Simulation summary

bare W(110), band of the W-O stretch of O bonded to C and W (mixed with the symmetric W-C stretch of C bonded to O, Ru and two W; one mode per cell) at the reacting site after the step Ru(dmbd)(CO)3 → Ru(dmbd)(CO)2* + CO* (dmbd = 2,3-dimethylbutadiene), 1.1 nm² cell; rev-vdW-DF2 (remark: the product may have lower forms); average length of the bonds undergoing the stretching vibration 2.139 Å
Al(111) (clean), band of the symmetric C-H stretch of CH3 bonded to N (2 modes per cell) at the reacting site before the step SiMe3* → SiMe2* + Me* (earlier: SiMe3(NMe2) dissociates at its bond to NMe2), lateral cell size 1.1 nm²; DFT-PBEsol; average length of the bonds undergoing the stretching vibration 1.108 Å
AlN(10-10) fully covered with Al–NH2 and N–H groups (one adsorbate per top-layer Al or N), band of the symmetric N-H stretch of NH2 bonded to Hf (2 modes per cell) at the reacting site before the step N-H* + N-Hf(NH2)3* → (N)2Hf(NH2)2* + NH3 (earlier: HfCl4 binds at N-H and loses Cl as HCl, then NH3 replaces the grafted group's Cl with NH2, releasing HCl (three times)), lateral cell size 0.9 nm²; rev-vdW-DF2; average length of the bonds undergoing the stretching vibration 1.022 Å
a-SiO2 (4.1 OH/nm²), band of the Si-O stretch of OH bonded to Si (mixed with the motion of the slab's own bonds; the 3rd highest in wavenumber of 3 such; one mode per cell) at the reacting site after the step O-H* + HfCl4 → O-HfCl3* + HCl, lateral cell size 1.5 nm²; r2SCAN+rVV10 (remark: one small patch, and a learned potential made the glass; the product may have lower forms); average length of the bonds undergoing the stretching vibration 1.623 Å; Cartesian harmonic force constant k coupling the two atoms along their bond 27.2 eV/Å²; proportion of the band due to the named motion 63 %
Mo(110) (clean), band of the C-H stretch of CH3 bonded to C (the higher in wavenumber of 2 such; 2 modes per cell) at the reacting site after the step SiH3(NiPr2) → SiH3* + NiPr2*, lateral cell size 1.1 nm²; rev-vdW-DF2 (remark: the product may have lower forms); average length of the bonds undergoing the stretching vibration 1.102 Å
Cu(111) (clean), band of the C-H stretch of CH3 bonded to N (mixed with the symmetric C-H stretch of CH3 bonded to Si; 2 modes per cell) at the reacting site after the step SiMe3(NMe2) → SiMe3* + NMe2*, lateral cell size 0.9 nm²; rev-vdW-DF2 (remark: the product may have lower forms); average length of the bonds undergoing the stretching vibration 1.109 Å
diamond C(111):H surface (one H per top-layer C), band of the antisymmetric Hf-N stretch of N bonded to two C and Hf (mixed with the torsion of CH3 bonded to N; skeletal bend at N bonded to two C and Hf; 2 modes per cell) at the reacting site after the step C-H* + Hf(NMe2)4 → C-Hf(NMe2)3* + HNMe2, lateral cell size 0.9 nm²; rev-vdW-DF2 (remark: the product may have lower forms); average length of the bonds undergoing the stretching vibration 2.047 Å
Rh(111) (clean), band of the C-C stretch of CH bonded to two C and Rh (mixed with the skeletal bend at Rh bonded to two C and 9 Rh; the lower in wavenumber of 2 such; one mode per cell) at the reacting site before the step C5H5* + H* → CpH (earlier: CpH dissociates at a bond to H), lateral cell size 1.0 nm²; rev-vdW-DF2; average length of the bonds undergoing the stretching vibration 1.472 Å
hydroxylated (-111) surface of monoclinic HfO2 with 2.3 terminal OH/nm² and 2.3 bridging OH/nm², band of the C-C stretch of CH3 bonded to C (mixed with the C-C stretch of CH2 bonded to C and Si; one mode per cell) at the reacting site after the step O-H* + Si(nPr)Cl3 → O-Si(nPr)Cl2* + HCl, lateral cell size 1.3 nm²; r2SCAN+rVV10 (remark: the product may have lower forms); average length of the bonds undergoing the stretching vibration 1.526 Å; Cartesian harmonic force constant k coupling the two atoms along their bond 18.1 eV/Å²; proportion of the band due to the named motion 63 %
adsorbate-free monoclinic WO3(001), band of the Mo-O stretch of O bonded to Mo (one mode per cell) at the reacting site after the step MoO2Cl2 → MoO2Cl* + Cl*, lateral cell size 1.1 nm²; r2SCAN+rVV10 (remark: the product may have lower forms); average length of the bonds undergoing the stretching vibration 1.671 Å; Cartesian harmonic force constant k coupling the two atoms along their bond 52.3 eV/Å²
Ru(0001) (clean), band of the Ru-C stretch of C bonded to O and Ru (one mode per cell) at the reacting site after the step W(CO)6 → W(CO)5* + CO*, lateral cell size 1.0 nm²; rev-vdW-DF2 (remark: the product may have lower forms); average length of the bonds undergoing the stretching vibration 1.894 Å
clean Ge(001)-2×1, band of the antisymmetric Ge-H stretch of GeH3 bonded to Ge (2 modes per cell) at the reacting site after the step GeH4(g) → GeH3* + H* (at the two atoms of one dimer (bare Ge and bare Ge)), 2.6 nm² cell; rev-vdW-DF2 (remark: the product may have lower forms); average length of the bonds undergoing the stretching vibration 1.543 Å
O/Ir(111) at θ = 1/4 ML, fcc hollow sites, (2×2), band of the symmetric Ir-O stretch of OH bonded to two Ir (one mode per cell) at the reacting site after the step RuCp2 → C10H9Ru* + H* (RuCp2 dissociates at a C-H bond of a ring), lateral cell size 1.0 nm²; rev-vdW-DF2 (remark: the product may have lower forms); average length of the bonds undergoing the stretching vibration 2.153 Å
bare h-La2O3(0001), band of the antisymmetric N-C stretch of CH3 bonded to N (mixed with the rock of CH3 bonded to N; one mode per cell) at the reacting site after the step SiMe3(NMe2) → SiMe3* + NMe2*, lateral cell size 1.2 nm²; rev-vdW-DF2 (remark: the product may have lower forms); average length of the bonds undergoing the stretching vibration 1.456 Å
H-passivated Si(111) surface with one H bonded to each top-layer Si, band of the C-C stretch of CH3 bonded to C (mixed with the N-C stretch of CH2 bonded to C and N; the lower in wavenumber of 2 such; 3 modes per cell) at the reacting site after the step Si-H* + Hf(NEtMe)4 → Si-Hf(NEtMe)3* + HNEtMe, lateral cell size 1.2 nm²; r2SCAN+rVV10 (remark: the product may have lower forms); average length of the bonds undergoing the stretching vibration 1.526 Å; Cartesian harmonic force constant k coupling the two atoms along their bond 17.5 eV/Å²; proportion of the band due to the named motion 31 %
amorphous Si3N4 with 4.3 NH2/nm² and 4.3 NH/nm², band of the Hf-Cl stretch of Cl bonded to Hf (mixed with the Hf-N stretch of NH2 bonded to Hf and Si; one mode per cell) at the reacting site after the step N-H* + HfCl4 → N-HfCl3* + HCl, lateral cell size 1.2 nm²; r2SCAN+rVV10 (remark: one small patch, and a learned potential made the glass; the product may have lower forms); average length of the bonds undergoing the stretching vibration 2.341 Å; Cartesian harmonic force constant k coupling the two atoms along their bond 13.2 eV/Å²
a-InGaZnO4 (6.9 OH/nm²), band of the antisymmetric Mo-O stretch of O bonded to Mo (one mode per cell) at the reacting site before the step O-MoO2Cl* + H2O → O-MoO2(OH)* + HCl (earlier: MoO2Cl2 binds at O-H and loses Cl as HCl), lateral cell size 1.2 nm²; r2SCAN+rVV10 (remark: one small patch, and a learned potential made the glass); average length of the bonds undergoing the stretching vibration 1.708 Å; Cartesian harmonic force constant k coupling the two atoms along their bond 43.3 eV/Å²
hydroxylated wurtzite ZnO(0001), with 5.6 bridging OH per nm², band of the Zn-O stretch of O bonded to Mo and Zn (2 modes per cell) at the reacting site after the step O-H* + MoO2Cl2 → O-MoO2Cl* + HCl, 1.1 nm² cell; rev-vdW-DF2 (remark: the slab has an unscreened polarization field; the product may have lower forms); average length of the bonds undergoing the stretching vibration 1.994 Å
α-Al2O3(0001) (hydroxylated, bridging OH: 15.3 nm⁻²), band of the antisymmetric C-H stretch of CH3 bonded to C (2 modes per cell) at the reacting site after the step O-H* + Ru(EtCp)2 → O-Ru(EtCp)* + EtCpH, lateral cell size 1.4 nm²; r2SCAN+rVV10 (remark: the product may have lower forms); average length of the bonds undergoing the stretching vibration 1.094 Å; Cartesian harmonic force constant k coupling the two atoms along their bond 29.6 eV/Å²